DFT results

r²SCAN run on Au2Al3Si5 (Cmm2) finished: volume = 19.7 Å³ per atom